Formula & System & Method & Remark & Lattice thermal conductivity κ$_L$ at 300 K with the defect modeled as a massless force-constant perturbation [W m⁻¹ K⁻¹] \\
\hline
4H-SiC & H$_{i}$ defect, 4H polytype, charge -1, no free-carrier scattering, 1e20 defects/cm³, averaged over directions & HSE06 (partly with r2SCAN force constants) + T-matrix and Boltzmann transport & the same calculation in r2SCAN missed its lab check on dopants that give free carriers; the defect's scattering is probably a little low & 290 \\